DFT results

PbCdSn2Se4 (P2/m) by hybrid DFT (HSE06) -> V/N 26.7 Å³ per atom
Ag2CdGeSe2Te2 (Fmm2) by MACE-MPA-0 (machine-learned potential) -> V/N 30.4 Å³ per atom
CuNV3 (Pm-3m) by optB86b-vdW -> V/N 11.7 Å³ per atom
TaTiV2N4 (Pmm2) by HSE12s -> V/N 9.2 Å³ per atom